rev-vdW-DF2//r²SCAN+rVV10 gives MoO2Cl2 adsorbed on a full inhibitor layer of aniline (bound by aniline → C6H6N* + ½ H2; 4.5 per nm²) on bare TiN(100) slab (1.78 nm² surface unit cell) (remark: not checked against measurements; it binds more strongly between the inhibitors; its electronic state is in doubt) a molecular adsorption energy (negative if bound) of -0.35 eV.
HSE06-D3(BJ)//r²SCAN+rVV10 gives MoO2Cl2 adsorbed on a full inhibitor layer of butanethiol (bound by BuSH + OH* → C4H9S* + H2O; 4.1 per nm²), less one molecule per cell, on amorphous MoO3 with 4.1 OH per nm² (a model of molybdenum's native oxide) (1.46 nm² cell) (remark: not checked against measurements; one patch of a glass that a learned potential made) a molecular adsorption energy (negative if bound) of -1.04 eV.
optB88-vdW//r²SCAN+rVV10 predicts that butanethiol adsorbed on tungsten (110) surface with an ordered (2×1) oxygen adlayer in three-fold hollows at half-monolayer coverage (1.13 nm² surface unit cell) (remark: not checked against measurements) has a molecular adsorption energy (negative if bound) of -1.33 eV.
r²SCAN+rVV10 gives triisobutylaluminium adsorbed on amorphous SiO2 with 4.1 OH per nm² (1.45 nm² cell) (remark: not checked against measurements; one patch of a glass that a learned potential made; the slab has a lower form) a molecular adsorption energy (negative if bound) of -1.50 eV.
optB88-vdW//r²SCAN+rVV10 gives H2O adsorbed on a full inhibitor layer of bis(dimethylamino)dimethylsilane (bound by SiMe2(NMe2)2 → SiC6H17N2* + ½ H2; 2.0 per nm²) on clean Mo(110) (1.54 nm² surface unit cell) (remark: r2SCAN+rVV10 missed its lab check on layers' densities and losses; includes a rearrangement of the surface) a molecular adsorption energy (negative if bound) of -0.24 eV.
r²SCAN+rVV10 gives tris(acetylacetonato)ruthenium adsorbed on a-TiO$_{2}$ with a surface OH coverage of 4.1 per nm² (1.46 nm² surface unit cell) (remark: not checked against measurements; a lower, reacted state exists; one patch of a glass that a learned potential made) a molecular adsorption energy (negative if bound) of -1.51 eV.
optB88-vdW//r²SCAN+rVV10 gives tetrakis(dimethylamido)hafnium adsorbed on a full inhibitor layer of butylphosphonic acid (bound by BuPO3H2 + OH* → PC4H10O3* + H2O; 4.5 per nm²) on hydroxylated m-ZrO$_{2}$($\bar{1}$11) with 4.5 bridging OH/nm² (1.33 nm² surface unit cell) (remark: not checked against measurements; the reference layer relaxed to a lower form) a molecular adsorption energy (negative if bound) of -1.00 eV.
optB88-vdW//r²SCAN+rVV10 gives tetrakis(tert-butoxo)hafnium adsorbed on a full inhibitor layer of acetylacetone (enol) (bound by Hacac → C5H7O2* + ½ H2; 2.7 per nm²) on bare Cu(111) (1.48 nm² cell) (remark: not checked against measurements; the inhibitors move aside, over an unknown barrier) a molecular adsorption energy (negative if bound) of -1.08 eV.
optB88-vdW//r²SCAN+rVV10 predicts that tetrakis(tert-butoxo)hafnium adsorbed on a full inhibitor layer of butylphosphonic acid (bound by BuPO3H2 + OH* → PC4H10O3* + H2O; 3.3 per nm²) on a-HfO$_{2}$ with a surface OH coverage of 6.7 per nm² (1.19 nm² surface unit cell) (remark: not checked against measurements; crowded by its periodic images; one patch of a glass that a learned potential made) has a molecular adsorption energy (negative if bound) of -1.40 eV.
HSE06-D3(BJ)//r²SCAN+rVV10 gives Ge2H6 adsorbed on NH$_{2}$/NH-terminated amorphous Si$_{3}$N$_{4}$ (4.3 NH$_{2}$/nm², 4.3 NH/nm²) (1.16 nm² surface unit cell) (remark: not checked against measurements; one patch of a glass that a learned potential made; the slab has a lower form) a molecular adsorption energy (negative if bound) of -0.66 eV.
optB88-vdW//r²SCAN+rVV10 gives tricarbonyl(trimethylenemethane)ruthenium adsorbed on a full inhibitor layer of pivalic acid (bound by tBuCOOH → C5H9O2* + ½ H2; 3.8 per nm²), less one molecule per cell, on clean Ru(0001) (1.57 nm² surface unit cell) (remark: not checked against measurements; it binds more strongly between the inhibitors) a molecular adsorption energy (negative if bound) of -0.70 eV.
optB88-vdW//r²SCAN+rVV10 gives trimethylindium adsorbed on a-Al$_{2}$O$_{3}$ with a surface OH coverage of 7.2 per nm² (1.11 nm² surface unit cell) (remark: not checked against measurements; includes a surface proton's move; one patch of a glass that a learned potential made; the slab has a lower form) a molecular adsorption energy (negative if bound) of -1.24 eV.
optB88-vdW//r²SCAN+rVV10 predicts that dicarbonyl(cyclopentadienyl)cobalt adsorbed on Cu$_{2}$O(100) slab with 5.6 bridge-bonded OH per nm² (native Cu oxide model) (1.43 nm² surface unit cell) (remark: not checked against measurements) has a molecular adsorption energy (negative if bound) of -0.83 eV.
ωB97M-V//r²SCAN+rVV10 gives dichlorobis(cyclopentadienyl)hafnium adsorbed on AlN(0001) with three NH$_{2}$ and one NH$_{3}$ per four surface Al atoms (1.00 nm² surface unit cell) (remark: not checked against measurements; the polar slab has an unscreened field) a molecular adsorption energy (negative if bound) of -0.88 eV.